## trigonal Ni<sub>2</sub>O<sub>14</sub>Sr<sub>5</sub>V<sub>3</sub> (P-3m1, No. 164)
PBE+U results
a-axis lattice constant: 5.602 Å
cell length c: 11.88 Å